When the reaction O-H* + Hf(OtBu)4 → O-Hf(OtBu)3* + tBuOH (Hf(OtBu)4 = tetrakis(tert-butoxo)hafnium) at a full inhibitor layer of trimethoxy(propyl)silane (bound by Si(nPr)(OMe)3 + H* → SiC5H13O2* + CH4O; 2.8 per nm²) on amorphous SiO2 with 4.1 OH per nm² (1.45 nm² cell, gas at 10 Pa) is calculated with transition-state theory on HSE06-D3(BJ)//r2SCAN+rVV10 (remark: not checked against measurements; from a constrained structure, not a true saddle; one patch of a glass that a learned potential made; the slab has a lower form; with estimated vibrations), the Arrhenius activation energy for reaction from the adsorbed state (250 °C) is 5.05 eV, the log10(k/s⁻¹) from the adsorbed state at 250 °C is -39.9 and the log10 of the reaction probability at 250 °C is -53.3.